DFT results

CoAg (space group P-6m2, No. 187) | r²SCAN (remark: doubtful: it includes the strain energy of another functional's geometry) | energy of formation: 0.41 eV/atom
Nb$_3$CrC$_2$N$_2$ (space group Cm, No. 8) | PET-OMat-S (machine-learned potential) | energy of formation: -0.50 eV/atom
TiWRu$_2$ (space group P4/mmm, No. 123) | PBE | energy of formation: -0.26 eV/atom
Ag$_5$PBr$_2$ (space group R-3m, No. 166) | PBEsol | energy of formation: -0.03 eV/atom
HfAlB4 (space group Pmmm) | PBE | energy of formation: -0.45 eV/atom
GeSc$_2$Se$_2$Te$_2$ (space group I-4m2, No. 119) | LDA | energy of formation: -0.97 eV/atom
Bi$_2$SeTe$_2$ (space group R-3m, No. 166) | SevenNet-0 (machine-learned potential) (remark: doubtful: it includes the strain energy of another functional's geometry) | energy of formation: -0.32 eV/atom; vs measured: formation enthalpy = -112 kJ/mol
SnSi6C7 (space group R3m) | PBEsol | energy of formation: -0.04 eV/atom
Pb2Ag2CTe (space group P-6m2) | PW91 (remark: doubtful: it includes the strain energy of another functional's geometry) | energy of formation: 0.80 eV/atom
RuAl$_2$B$_6$ (space group R-3m, No. 166) | r²SCAN (remark: doubtful: it includes the strain energy of another functional's geometry) | energy of formation: -0.01 eV/atom
La$_3$YO$_6$ (space group Pm, No. 6) | LAK (remark: doubtful: it includes the strain energy of another functional's geometry) | energy of formation: -3.80 eV/atom
SnSe$_2$ (stannic selenide) (space group I-42d, No. 122) | revPBE (remark: doubtful: it includes the strain energy of another functional's geometry) | energy of formation: -0.24 eV/atom; vs measured: SnSe2 (P-3m1): formation enthalpy = -124.7 kJ/mol (298 K)
MnP2F12 (space group I-42d) | PBE+U | energy of formation: -2.93 eV/atom
AlGaO$_3$ (space group Pnma, No. 62) | r²SCAN | energy of formation: -2.54 eV/atom
Fe$_5$Rh$_4$Ni (space group P4/m, No. 83) | MACE-MPA-0 (machine-learned potential) | energy of formation: -0.03 eV/atom
Mn$_2$FeCo (space group P4/mmm, No. 123) | SevenNet-l3i5 (machine-learned potential) (remark: doubtful: it relaxed to a cell whose proportions differ from the given one's by over 8%) | energy of formation: 0.05 eV/atom
Sr$_3$Ni$_2$As$_4$ (space group C2/c, No. 15) | PBE | energy of formation: -0.59 eV/atom
LaAgNi (space group P-6m2) | r²SCAN (remark: doubtful: it includes the strain energy of another functional's geometry) | energy of formation: -0.19 eV/atom
SnGeGaSb$_3$Te$_8$ (space group Pm, No. 6) | PBE+D3(BJ) | energy of formation: -0.08 eV/atom
La$_2$FeNiO$_6$ (space group P2$_1$/c, No. 14) | PBE+U | energy of formation: -2.68 eV/atom
NaLaSn$_2$O$_6$ (space group Imm2, No. 44) | r²SCAN | energy of formation: -2.39 eV/atom
NaLiBi$_2$O$_6$ (space group R3, No. 146) | PBEsol | energy of formation: -1.25 eV/atom
Te$_2$MoO$_9$ (space group Cmmm, No. 65) | PBEsol | energy of formation: -1.24 eV/atom
AuInO$_2$ (space group P4/mmm, No. 123) | r2SCAN+D3(BJ) | energy of formation: -0.35 eV/atom